First-principles data

InN, (11-20) face, 9.0 Å film by PW91 (remark: doubtful: it includes the strain energy of another functional's geometry) -> specific surface energy 1.28 J/m^2
GaNbO4 (C2/m, no. 12), (100) face, 6.0 Å film by MACE-MPA-0+D3(BJ) (machine-learned potential) -> specific surface energy 0.67 J/m^2
SrRu2As2 (I4/mmm), (100) surface, 6.2 Å film by PET-OMat-S (machine-learned potential) -> specific surface energy 1.28 J/m^2
SnGe2Te3 (Cm), (010) surface, 6.5 Å film by PET-OMAD-S (machine-learned potential) -> specific surface energy 0.49 J/m^2
C49 TiSi2 (Cmcm), (001) surface, 3.6 Å film by DFT (LDA) -> specific surface energy 2.07 J/m^2
ReSTe (F-43m, no. 216), (001) face, 10.0 Å film by DFT-PBEsol -> specific surface energy 0.65 J/m^2
Al3Ga2 (Immm, no. 71), (010) face, 6.2 Å film by rSCAN (remark: doubtful: it includes the strain energy of another functional's geometry) -> specific surface energy 0.69 J/m^2
Cu3Au-type Ir3Zr, (111) face, 6.9 Å film by DFT-PBE -> specific surface energy 2.39 J/m^2
NiRb2Te2 (Immm, no. 71), (010) face, 12.3 Å film by PET-MAD-S 1.6 (machine-learned potential) -> specific surface energy 0.44 J/m^2
CdSb (Pbca, no. 61), (001) face, 17.1 Å film by DFT-r2SCAN (remark: doubtful: it includes the strain energy of another functional's geometry) -> specific surface energy 0.34 J/m^2
Si3TiV4 (I4/mcm, no. 140), (101) face, 4.2 Å film by DFT-PBE -> specific surface energy 2.06 J/m^2
monoclinic HfO2, (001) face, 7.9 Å film by DFT-r2SCAN (remark: doubtful: it includes the strain energy of another functional's geometry) -> specific surface energy 1.62 J/m^2
PtSeTe (P3m1, no. 156), (11-20) face, 9.8 Å film by MACE-MPA-0 (machine-learned potential) -> specific surface energy 0.71 J/m^2
IrRu (R-3m, no. 166), (11-20) face, 4.0 Å film by DFT-PBEsol -> specific surface energy 3.28 J/m^2
MnP-type PtSi, (100) face, 8.4 Å film by PET-OMAD-S (machine-learned potential) -> specific surface energy 1.66 J/m^2
CMo3NTi (Imm2, no. 44), (100) face, 6.4 Å film by DFT (LDA) (remark: doubtful: it includes the strain energy of another functional's geometry) -> specific surface energy 2.67 J/m^2
Si4C3Ge (Cm), (010) surface, 8.1 Å film by DFT-PBEsol (remark: doubtful: it includes the strain energy of another functional's geometry) -> specific surface energy 1.09 J/m^2
CuO3Sr2 (Immm, no. 71), (001) face, 12.5 Å film by PET-MAD-S 1.6 (machine-learned potential) -> specific surface energy 0.65 J/m^2
AsIMg2 (R3m, no. 160), (11-20) face, 4.4 Å film by PET-MAD-S 1.6+D3(BJ) (machine-learned potential) -> specific surface energy 0.41 J/m^2
As2BaCr2 (I4/mmm, no. 139), (101) face, 3.9 Å film by DFT-PBE (remark: not the ground state) -> specific surface energy 0.82 J/m^2
AlCNbTi (P-3m1, no. 164), (11-20) face, 6.1 Å film by DFT-PBEsol -> specific surface energy 2.75 J/m^2
NiRuSi2 (P2_1, no. 4), (001) face, 13.7 Å film by DFT-PBEsol -> specific surface energy 2.15 J/m^2
Nb, (001) face, 19.6 Å film by PET-OMAD-S (machine-learned potential) -> specific surface energy 2.43 J/m^2; vs measured: Nb (Im-3m): mean surface energy = 2.1 J/m² (high temperature, printed temperature unit doubtful)
Mg4SSe3 (P-6m2, no. 187), (11-20) face, 8.9 Å film by PET-OMat-S (machine-learned potential) -> specific surface energy 0.40 J/m^2
face-centered cubic Th, (110) face, 8.8 Å film by PET-OMat-S (machine-learned potential) -> specific surface energy 1.13 J/m^2
GeTlY (Cmcm, no. 63), (010) face, 10.3 Å film by DFT-PBE -> specific surface energy 0.87 J/m^2
cubic BN, (110) face, 6.4 Å film by DFT-PBE -> specific surface energy 2.79 J/m^2
m-O2Zr, (001) face, 7.8 Å film by DFT-PBE (remark: doubtful: it includes the strain energy of another functional's geometry) -> specific surface energy 1.13 J/m^2; vs measured: O2Zr (monoclinic, P21/c): mean surface energy = 3.4 J/m² (surface enthalpy, anhydrous surface, averaged over facets, calorimetry on nanoparticles)
HfN2Ti (P4/mmm, no. 123), (110) face, 4.3 Å film by DFT-PBEsol (remark: doubtful: it includes the strain energy of another functional's geometry) -> specific surface energy 1.58 J/m^2
L12 Au3Pt (Pm-3m, no. 221), (111) face, 7.0 Å film by EAM (force field) -> specific surface energy 0.62 J/m^2
NiAgCu2 (P21/m), (010) surface, 7.9 Å film by r²SCAN+rVV10 (remark: doubtful: it includes the strain energy of another functional's geometry) -> specific surface energy 1.73 J/m^2
anti-Ruddlesden-Popper OSb2Sr4 (I4/mmm, no. 139), (100) face, 4.9 Å film by PBE+D4 (remark: doubtful: it includes the strain energy of another functional's geometry) -> specific surface energy 0.67 J/m^2